DFT results

With r2SCAN, we obtain for the (110) surface plane of Ta-Mo-Ga compound Ta$_{2}$MoGa [P4/mmm] (film thickness 4.7 Å) a surface energy of 2.06 J m-2.